We ran HISS on a V_O–2H complex near the o-HfO₂(100)/a-SiO₂ interface (at a depth of 0.7 Å in orthorhombic HfO₂, measured from interface 1) (remark: one site in one model; shallow levels aren't counted; the passivant doesn't stay bonded at the defect; a charge that is stable in HSE06 wasn't tried in r2SCAN; its depth differs with its charge) and found that its stable charge state with the Fermi level at the VBM of orthorhombic HfO₂ is 4 e and its stable charge q for EF at the CBM of orthorhombic HfO₂ is -1 e.